Computed values

formula	symmetry	case	method	remark	result
amorphous In-Zn oxide (In:Zn = 1:5)	-	Zn atom (bonded to 4 O; 2.49 Å from the defect) at interstitial H (charge -1; as a hydroxyl; nearest metals Zn at 2.3 Å, Zn at 2.5 Å, Zn at 2.5 Å, Zn at 2.5 Å and In at 2.8 Å)	r2SCAN	not checked against measurements; a learned potential made the glass; it may ionize in a larger cell; metals trap two of the electrons, and in HSE06 such forms are almost never as stable as charge +1; includes a lasting rearrangement of the glass; without the cell's charged background, about 0.2 eV higher per unit of positive charge; with the core hole its sign may differ	Zn 1s binding energy shift in the initial-state approximation, relative to the Zn mean in the pristine film 0.07 eV; defect-induced initial-state shift in the Zn 1s binding energy of the same atom -0.16 eV
4H-carborundum	P63mc, no. 186	Al–F complex (Al_Si–F_C), 4H polytype, +2 charge state, at the C site with 4 Si neighbors at 1.89 Å and the Si site with 4 C neighbors at 1.89–1.90 Å	r2SCAN	-	Bader partial charge q on one carbon atom lying 2.3 Å from the defect center -2.78 e; Bader partial charge q on one carbon atom lying 2.4 Å from the defect center -2.78 e; Bader partial charge q on one carbon atom lying 2.5 Å from the defect center -2.78 e; Bader partial charge q on one silicon atom lying 2.5 Å from the defect center 2.78 e; Bader partial charge q on one silicon atom lying 2.8 Å from the defect center 2.65 e; Bader partial charge q on one silicon atom lying 2.9 Å from the defect center 2.76 e
Zr incorporated at one Si lattice site in the surface plane of NiSi(010) with mixed Ni–Si termination	-	unit cell with b < a < c	r2SCAN+rVV10 on rescaled rev-vdW-DF2 geometries	the same calculation in rev-vdW-DF2 missed its lab check on pure metals	E_f(Zr_Si) with respect to solid Zr and Si -0.49 eV; ΔE_seg (this site minus the equivalent site at 5.0 Å depth) -1.48 eV
reaction CoCp2* → Co(Cp)* + (Cp)* on Co/Si-terminated CoSi(100) precovered with 10.2 H per nm²	-	simulation cell of 1.56 nm² in the surface plane	harmonic transition-state theory on optB88-vdW//rev-vdW-DF2	the same calculation in rev-vdW-DF2 missed its lab check on clean surfaces' barriers; includes a transfer of charge that depends on the cell, and is probably overstated; a lower path may have been missed; DFT didn't follow the whole path; may be too fast, as any rise to the separated fragments isn't counted	log10 kf(200 °C) in s⁻¹ -1.8; log10 kf(300 °C) in s⁻¹ 0.7; log10 kf(400 °C) in s⁻¹ 2.5
the aqueous cleavage of the Si-H bond of SiH2(NH2)-H (a cluster model of hydrogen-rich nitride or polysilazane) by OH⁻	-	3 further explicit waters, etchant at 1 mol/L, an alternative to the lowest path found, associative path	LC-ωPBE-D3(BJ)/SMD//B3LYP-D4	this method missed its lab check	Gibbs free energy of activation ΔG‡ at 25 °C for the greatest climb from the reactants or any previously reached minimum 67.4 kJ mol⁻¹
elemental ruthenium	P63/mmc, no. 194	substitutional-interstitial W-O pair (W on the Ru site), supercell size: 96 sites	RPBE on rescaled r2SCAN geometries	not checked against measurements; the interaction reaches far, so further shells and periodic images may matter; only an order of magnitude, with no vibrational entropy	log₁₀ Keq for the pairing reaction X + Y ⇌ XY at 100 °C (dilute limit, concentrations normalized per host atom) 5.3; log₁₀ Keq for the pairing reaction X + Y ⇌ XY at 400 °C (dilute limit, concentrations normalized per host atom) 3.2
β-trisilicon tetranitride	-	H–H complex (H_i–H_i), total magnetic moment 1 μB for q = -1 and 0 μB for q = -2, metastable configuration at q = -1	HSE06 + one-dimensional multiphonon theory	one charge is never the lowest (negative U); the pair isn't bound at some charges; other routes probably dominate; such values missed their lab check badly, and real capture can be far faster	hole-capture cross section of the -2 charge state at room temperature, direct multiphonon process 3.4e-20 cm²; hole-capture cross section of the -2 charge state at 150 K, direct multiphonon process 5.7e-20 cm²; hole-capture cross section of the -2 charge state at 450 K, direct multiphonon process 3.6e-20 cm²; direct multiphonon rate coefficient for hole capture at room temperature into the defect with initial charge q = -2 3.9e-13 cm³/s; activation energy of the hole capture cross section near 300 K for charge state -2 -0.01 eV
Ru2Al3	I4/mmm	Os2Al3-type structure, in tension along [110], other stresses relaxed	r2SCAN	-	lateral strain in the [001] direction at 1% elongation -0.3 %; lateral strain in the [001] direction at 2.5% elongation -0.7 %; lateral strain in the [001] direction at 5% elongation -1.3 %; lateral strain in the [001] direction at 7.5% elongation -1.7 %
2H-WSe2	P63/mmc	O on Se's site next to a vacancy of W, 2H polytype, at the measured lattice, charge -3, Cs symmetry, local vibrational mode: the 2nd highest of 4, an asymmetric W-O-W stretch	HSE06	-	vibrational frequency in the harmonic approximation 453 cm^-1
low-cristobalite SiO2(101) with 4.9 single silanol groups per square nanometre	-	reaction O-As(OEt)2* + Sb(SiMe3)3 → O-As(OEt)(Sb(SiMe3)2)* + SiMe3(OEt) (ligand swap with a co-reactant; following O-H* + As(OEt)3 → O-As(OEt)2* + EtOH; the grafted As is bonded to one O of the surface), 1.63 nm² slab cell	rev-vdW-DF2//r2SCAN+rVV10	not checked against measurements	activation energy from the adsorbed state 1.66 eV; saddle-point energy relative to the separated reactants 0.86 eV; reverse activation barrier measured from the adsorbed final state 2.00 eV; maximum uphill energy along the full pathway through desorption, from any state to any later one 1.66 eV
clean amorphous Al2O3	-	Si atom (bonded to 3 C and Cl) of intact adsorbed SiMe3Cl, adsorbed at an areal density of 0.90/nm²	HSE06 ΔSCF on r2SCAN+rVV10 geometries	not checked against measurements; one small patch, and a learned potential made the glass; at best metastable, as a reacted form is lower	Si 2p3/2 core-level shift with respect to Si bound to 3 C and Cl in gaseous trimethylchlorosilane 0.59 eV
gallium monophosphide	-	Hg replacing Ga (Hg_Ga), charge 0, spin 1/2, about Cs symmetry, nucleus: Hg with 4 P at 2.47 to 2.54 Å, part of the defect, 2.54 Å from the atom with the most spin	PBEsol on HSE06 geometries	probably depends on the cell's size; sensitive to the k-mesh; the isotropic part lacks core polarization	isotropic ¹⁹⁹Hg hyperfine coupling a -106 MHz; anisotropic ¹⁹⁹Hg hyperfine constant b (A∥ = a + 2b) 39.3 MHz